Relaxed structures from a DFT study of cyclo[CH(SiCl3)CHCHCHCH] adsorbed on Mo/Si-terminated tetragonal MoSi2(110)

They can include metastable forms and reference structures, such as a clean host or a free molecule. Learned potentials proposed many of the starting structures, and made any amorphous part.

A slab (C5Cl3H5Mo28Si57), relaxed in rev-vdW-DF2 with the first 42 atoms held:
98
Lattice="12.0174 0 0 -6.0044 10.4182 0 0 0 25" pbc="T T F"
Si 10.746 0.245 6
Mo 8.155 0.744 6
Si 5.564 1.243 6
Si 3.021 1.733 6
Mo 0.43 2.232 6
Si 9.857 2.732 6
Si 7.314 3.222 6
Mo 4.723 3.721 6
Si 2.132 4.22 6
Si -0.411 4.71 6
Mo -3.002 5.209 6
Si 6.424 5.708 6
Si 3.881 6.198 6
Mo 1.29 6.697 6
Si -1.301 7.197 6
Si -3.844 7.686 6
Mo 5.583 8.186 6
Si 2.992 8.685 6
Si 0.449 9.175 6
Mo -2.142 9.674 6
Si -4.733 10.173 6
Mo 0 0 8.274
Si 9.426 0.499 8.274
Si 6.884 0.989 8.274
Mo 4.293 1.488 8.274
Si 1.702 1.988 8.274
Si -0.841 2.477 8.274
Mo 8.585 2.977 8.274
Si 5.994 3.476 8.274
Si 3.451 3.966 8.274
Mo 0.86 4.465 8.274
Si -1.731 4.964 8.274
Si 7.744 5.454 8.274
Mo 5.153 5.953 8.274
Si 2.562 6.452 8.274
Si 0.019 6.942 8.274
Mo -2.572 7.441 8.274
Si 6.854 7.941 8.274
Si 4.312 8.431 8.274
Mo 1.721 8.93 8.274
Si -0.871 9.429 8.274
Si -3.413 9.919 8.274
Mo 8.154 0.742 10.515
Mo 0.428 2.231 10.514
Si 7.322 3.22 10.549
Mo 4.725 3.719 10.512
Si 2.117 4.223 10.541
Mo 9.014 5.209 10.523
Mo 1.291 6.694 10.523
Mo 5.582 8.177 10.526
Mo -2.137 9.691 10.528
Si 10.745 0.24 10.567
Si 5.568 1.245 10.576
Si 3.016 1.734 10.572
Si 9.857 2.728 10.57
Si -0.42 4.71 10.57
Si 6.424 5.713 10.592
Si 3.882 6.199 10.589
Si -1.299 7.202 10.573
Si -3.84 7.688 10.566
Si 2.994 8.681 10.572
Si 0.451 9.175 10.572
Si -4.731 10.174 10.568
Mo 8.579 2.968 12.716
Si 3.42 3.956 12.711
Mo 0.852 4.447 12.711
Mo -2.567 7.462 12.722
Mo 1.723 8.924 12.724
Mo 6.009 10.402 12.718
Si 9.408 0.497 12.826
Si 6.925 0.975 12.826
Mo 4.297 1.533 12.762
Si 1.652 1.98 12.83
Si -0.821 2.467 12.828
Si 6.001 3.467 12.758
Si -1.767 4.973 12.848
Si 7.798 5.448 12.84
Mo 5.157 5.927 12.825
Si 0.051 6.927 12.847
Si 6.847 7.975 12.81
Si 4.34 8.428 12.834
Si -0.892 9.429 12.826
Si -3.386 9.906 12.831
Si 2.516 6.455 12.86
H 3.073 4.085 14.927
C 5.154 4.919 15.022
H 6.019 4.267 15.188
C 5.304 6.335 15.198
H 6.273 6.803 15.374
Cl 4.421 1.393 15.527
C 3.817 4.521 15.652
C 4.099 6.831 15.864
H 3.91 7.885 16.069
C 3.253 5.814 16.159
H 2.254 5.905 16.585
Si 3.956 3.044 16.773
Cl 2.165 2.619 17.669
Cl 5.44 3.153 18.173

A slab (C5Cl3H5Mo28Si57), relaxed in rev-vdW-DF2 with the first 42 atoms held:
98
Lattice="12.0174 0 0 -6.0044 10.4182 0 0 0 25" pbc="T T F"
Si 10.746 0.245 6
Mo 8.155 0.744 6
Si 5.564 1.243 6
Si 3.021 1.733 6
Mo 0.43 2.232 6
Si 9.857 2.732 6
Si 7.314 3.222 6
Mo 4.723 3.721 6
Si 2.132 4.22 6
Si -0.411 4.71 6
Mo -3.002 5.209 6
Si 6.424 5.708 6
Si 3.881 6.198 6
Mo 1.29 6.697 6
Si -1.301 7.197 6
Si -3.844 7.686 6
Mo 5.583 8.186 6
Si 2.992 8.685 6
Si 0.449 9.175 6
Mo -2.142 9.674 6
Si -4.733 10.173 6
Mo 0 0 8.274
Si 9.426 0.499 8.274
Si 6.884 0.989 8.274
Mo 4.293 1.488 8.274
Si 1.702 1.988 8.274
Si -0.841 2.477 8.274
Mo 8.585 2.977 8.274
Si 5.994 3.476 8.274
Si 3.451 3.966 8.274
Mo 0.86 4.465 8.274
Si -1.731 4.964 8.274
Si 7.744 5.454 8.274
Mo 5.153 5.953 8.274
Si 2.562 6.452 8.274
Si 0.019 6.942 8.274
Mo -2.572 7.441 8.274
Si 6.854 7.941 8.274
Si 4.312 8.431 8.274
Mo 1.721 8.93 8.274
Si -0.871 9.429 8.274
Si -3.413 9.919 8.274
Mo 8.162 0.763 10.529
Si 5.568 1.233 10.549
Mo 0.434 2.248 10.502
Mo 4.725 3.712 10.513
Mo 9.019 5.195 10.522
Mo 1.292 6.681 10.51
Si -1.278 7.191 10.542
Si -3.855 7.692 10.541
Mo -2.141 9.672 10.501
Si 10.748 0.257 10.587
Si 3.015 1.731 10.557
Si 9.86 2.74 10.569
Si 7.326 3.221 10.575
Si 2.137 4.216 10.562
Si -0.415 4.712 10.559
Si 6.425 5.693 10.579
Si 3.891 6.177 10.601
Mo 5.562 8.176 10.632
Si 2.974 8.676 10.556
Si 0.432 9.171 10.553
Si -4.734 10.192 10.576
Mo 0.02 0.089 12.742
Mo 4.302 1.468 12.692
Mo 0.85 4.473 12.705
Mo -2.598 7.445 12.692
Mo 1.673 8.916 12.683
Si 9.388 0.455 12.819
Si 6.882 0.92 12.804
Si 1.7 2.006 12.821
Si -0.798 2.494 12.768
Si 5.976 3.418 12.761
Si 3.444 3.938 12.817
Si -1.747 5.019 12.824
Si 7.757 5.489 12.812
Mo 5.205 5.804 12.846
Si 2.534 6.438 12.809
Si 0.007 6.937 12.831
Si 6.926 8.003 12.848
Si -0.91 9.416 12.841
Si -3.36 9.941 12.788
Mo 8.591 2.987 12.864
Si 4.151 8.466 12.925
C 4.772 8.173 14.724
C 6.266 8.498 14.656
C 4.75 6.681 14.963
H 6.518 9.528 15.007
Cl 8.455 2.925 15.229
C 6.068 6.222 15.19
Si -3.134 7.453 15.155
H 3.869 6.173 15.362
C 6.984 7.403 15.484
H 4.217 8.773 15.47
H 6.283 5.239 15.617
Cl -2.705 9.271 16.203
Cl -2.282 5.997 16.407
H 6.878 7.613 16.571

A slab (C5Cl3H5Mo28Si57), relaxed in rev-vdW-DF2 with the first 42 atoms held:
98
Lattice="12.0174 0 0 -6.0044 10.4182 0 0 0 25" pbc="T T F"
Si 10.746 0.245 6
Mo 8.155 0.744 6
Si 5.564 1.243 6
Si 3.021 1.733 6
Mo 0.43 2.232 6
Si 9.857 2.732 6
Si 7.314 3.222 6
Mo 4.723 3.721 6
Si 2.132 4.22 6
Si -0.411 4.71 6
Mo -3.002 5.209 6
Si 6.424 5.708 6
Si 3.881 6.198 6
Mo 1.29 6.697 6
Si -1.301 7.197 6
Si -3.844 7.686 6
Mo 5.583 8.186 6
Si 2.992 8.685 6
Si 0.449 9.175 6
Mo -2.142 9.674 6
Si -4.733 10.173 6
Mo 0 0 8.274
Si 9.426 0.499 8.274
Si 6.884 0.989 8.274
Mo 4.293 1.488 8.274
Si 1.702 1.988 8.274
Si -0.841 2.477 8.274
Mo 8.585 2.977 8.274
Si 5.994 3.476 8.274
Si 3.451 3.966 8.274
Mo 0.86 4.465 8.274
Si -1.731 4.964 8.274
Si 7.744 5.454 8.274
Mo 5.153 5.953 8.274
Si 2.562 6.452 8.274
Si 0.019 6.942 8.274
Mo -2.572 7.441 8.274
Si 6.854 7.941 8.274
Si 4.312 8.431 8.274
Mo 1.721 8.93 8.274
Si -0.871 9.429 8.274
Si -3.413 9.919 8.274
Mo 8.152 0.726 10.53
Mo 0.427 2.205 10.538
Mo 4.723 3.733 10.528
Mo -2.995 5.207 10.503
Mo 1.287 6.715 10.521
Mo 5.581 8.195 10.536
Mo -2.14 9.675 10.512
Si 10.747 0.237 10.592
Si 5.564 1.25 10.557
Si 3.021 1.739 10.571
Si 9.859 2.727 10.568
Si 7.313 3.227 10.571
Si 2.131 4.216 10.571
Si -0.411 4.7 10.563
Si 6.437 5.711 10.564
Si 3.863 6.202 10.554
Si -1.301 7.192 10.553
Si -3.838 7.681 10.554
Si 2.982 8.685 10.571
Si 0.446 9.176 10.586
Si -4.731 10.169 10.58
Mo 4.308 1.5 12.713
Mo 8.589 2.975 12.714
Mo 0.859 4.461 12.71
Mo 5.154 5.998 12.732
Mo -2.568 7.431 12.702
Si 9.397 0.526 12.825
Si 6.893 1.054 12.798
Si 1.689 2.01 12.833
Si -0.811 2.471 12.846
Si -1.751 4.958 12.826
Si 7.774 5.442 12.828
Si 2.531 6.407 12.829
Si 0.01 6.888 12.791
Si 6.865 7.925 12.806
Si 4.28 8.418 12.794
Mo 1.68 8.922 12.848
Si -0.934 9.432 12.812
Si -3.365 9.92 12.8
Mo 6.014 10.352 12.829
Si 5.968 3.518 12.865
Si 3.491 3.973 12.867
Si 5.459 6.479 15.189
Cl 1.289 8.952 15.206
C 6.553 9.288 15.247
C 11.909 0.127 15.278
H -4.378 9.18 15.268
H 0.426 1.073 15.354
C 4.564 10.336 15.816
H 9.815 0.7 15.922
Cl 7.3 5.624 15.936
C 5.667 8.274 15.92
C 4.413 9.036 16.179
Cl 4.006 5.676 16.496
H 3.519 8.59 16.606
H 6.16 8.023 16.883

A slab (C5Cl3H5Mo28Si57), relaxed in rev-vdW-DF2 with the first 42 atoms held:
98
Lattice="12.0174 0 0 -6.0044 10.4182 0 0 0 25" pbc="T T F"
Si 10.746 0.245 6
Mo 8.155 0.744 6
Si 5.564 1.243 6
Si 3.021 1.733 6
Mo 0.43 2.232 6
Si 9.857 2.732 6
Si 7.314 3.222 6
Mo 4.723 3.721 6
Si 2.132 4.22 6
Si -0.411 4.71 6
Mo -3.002 5.209 6
Si 6.424 5.708 6
Si 3.881 6.198 6
Mo 1.29 6.697 6
Si -1.301 7.197 6
Si -3.844 7.686 6
Mo 5.583 8.186 6
Si 2.992 8.685 6
Si 0.449 9.175 6
Mo -2.142 9.674 6
Si -4.733 10.173 6
Mo 0 0 8.274
Si 9.426 0.499 8.274
Si 6.884 0.989 8.274
Mo 4.293 1.488 8.274
Si 1.702 1.988 8.274
Si -0.841 2.477 8.274
Mo 8.585 2.977 8.274
Si 5.994 3.476 8.274
Si 3.451 3.966 8.274
Mo 0.86 4.465 8.274
Si -1.731 4.964 8.274
Si 7.744 5.454 8.274
Mo 5.153 5.953 8.274
Si 2.562 6.452 8.274
Si 0.019 6.942 8.274
Mo -2.572 7.441 8.274
Si 6.854 7.941 8.274
Si 4.312 8.431 8.274
Mo 1.721 8.93 8.274
Si -0.871 9.429 8.274
Si -3.413 9.919 8.274
Mo 0.427 2.23 10.505
Mo 4.725 3.72 10.511
Mo -2.998 5.227 10.497
Mo 1.29 6.686 10.512
Mo 5.585 8.18 10.51
Mo -2.146 9.671 10.506
Si 10.747 0.239 10.563
Si 5.556 1.238 10.565
Si 3.01 1.734 10.554
Si 9.857 2.746 10.573
Si 7.315 3.239 10.579
Si 2.133 4.21 10.559
Si -0.417 4.705 10.555
Si 6.43 5.71 10.557
Si 3.885 6.192 10.558
Si -1.297 7.197 10.553
Si -3.847 7.69 10.559
Si 2.989 8.666 10.585
Si 0.45 9.156 10.585
Si -4.726 10.168 10.562
Mo 8.147 0.725 10.66
Mo 4.262 1.486 12.692
Mo 8.606 3.086 12.714
Mo 0.858 4.445 12.704
Mo 5.161 5.951 12.712
Mo -2.565 7.464 12.7
Mo -5.991 10.404 12.695
Si 1.677 1.966 12.809
Si -0.81 2.476 12.793
Si 5.962 3.495 12.828
Si 3.47 3.958 12.81
Si -1.738 4.991 12.797
Si 7.774 5.5 12.793
Si 2.57 6.399 12.787
Si -0.003 6.894 12.792
Si 6.83 7.943 12.816
Si 4.32 8.416 12.806
Mo 1.71 8.761 12.838
Si -0.872 9.439 12.786
Si -3.392 9.915 12.821
Si 9.515 0.525 12.917
Si 6.774 1.11 12.948
C 7.373 0.701 14.754
C 8.914 0.775 14.767
C 1.088 9.644 14.921
H 9.306 1.719 15.19
C 2.295 8.945 15.169
H 4.405 9.608 15.18
H 0.115 9.293 15.274
H 6.885 1.346 15.507
C 3.391 9.928 15.514
H 2.302 7.94 15.598
Si 3.605 10.169 17.36
Cl 11.083 1.155 17.667
Cl 4.187 8.4 18.23
Cl 7.887 0.396 18.272

A slab (C5Cl3H5Mo28Si57), relaxed in rev-vdW-DF2 with the first 42 atoms held:
98
Lattice="12.0174 0 0 -6.0044 10.4182 0 0 0 25" pbc="T T F"
Si 10.746 0.245 6
Mo 8.155 0.744 6
Si 5.564 1.243 6
Si 3.021 1.733 6
Mo 0.43 2.232 6
Si 9.857 2.732 6
Si 7.314 3.222 6
Mo 4.723 3.721 6
Si 2.132 4.22 6
Si -0.411 4.71 6
Mo -3.002 5.209 6
Si 6.424 5.708 6
Si 3.881 6.198 6
Mo 1.29 6.697 6
Si -1.301 7.197 6
Si -3.844 7.686 6
Mo 5.583 8.186 6
Si 2.992 8.685 6
Si 0.449 9.175 6
Mo -2.142 9.674 6
Si -4.733 10.173 6
Mo 0 0 8.274
Si 9.426 0.499 8.274
Si 6.884 0.989 8.274
Mo 4.293 1.488 8.274
Si 1.702 1.988 8.274
Si -0.841 2.477 8.274
Mo 8.585 2.977 8.274
Si 5.994 3.476 8.274
Si 3.451 3.966 8.274
Mo 0.86 4.465 8.274
Si -1.731 4.964 8.274
Si 7.744 5.454 8.274
Mo 5.153 5.953 8.274
Si 2.562 6.452 8.274
Si 0.019 6.942 8.274
Mo -2.572 7.441 8.274
Si 6.854 7.941 8.274
Si 4.312 8.431 8.274
Mo 1.721 8.93 8.274
Si -0.871 9.429 8.274
Si -3.413 9.919 8.274
Mo 8.152 0.754 10.513
Mo 0.426 2.217 10.502
Si 7.309 3.232 10.549
Mo 4.716 3.702 10.529
Mo -3.003 5.212 10.501
Si -1.289 7.191 10.541
Si -3.867 7.692 10.542
Mo 5.581 8.202 10.51
Mo -2.146 9.688 10.521
Si 10.741 0.249 10.562
Si 5.552 1.244 10.575
Si 3.017 1.725 10.569
Si 9.862 2.734 10.557
Si 2.13 4.208 10.587
Si -0.41 4.691 10.576
Si 6.441 5.713 10.553
Si 3.899 6.207 10.556
Mo 1.311 6.707 10.632
Si 2.983 8.706 10.601
Si 0.449 9.19 10.578
Si -4.73 10.171 10.559
Mo 8.576 2.998 12.692
Mo 0.84 4.376 12.742
Mo 5.2 5.968 12.683
Mo -2.546 7.44 12.692
Mo -5.995 10.41 12.705
Si 9.434 0.528 12.817
Si 6.902 1.048 12.761
Si 1.658 1.971 12.769
Si -0.84 2.459 12.821
Si 5.996 3.546 12.804
Si 3.49 4.009 12.82
Si -1.784 4.943 12.788
Si 7.784 5.468 12.842
Si -0.052 6.881 12.85
Si 6.866 7.946 12.831
Si 4.339 8.445 12.808
Mo 1.669 9.08 12.846
Si -0.883 9.394 12.81
Si -3.397 9.866 12.822
Mo 4.286 1.477 12.864
Si 2.721 6.415 12.926
C 0.605 6.39 14.659
C 2.1 6.713 14.725
H 0.351 5.362 15.01
C 2.124 8.204 14.963
Cl 4.424 1.534 15.229
Si -2.011 7.434 15.154
C 0.807 8.666 15.191
H 3.006 8.711 15.362
H 2.655 6.112 15.47
C -0.111 7.487 15.486
H 0.594 9.651 15.617
Cl -2.43 5.61 16.195
Cl -2.869 8.881 16.412
H -0.009 7.278 16.573
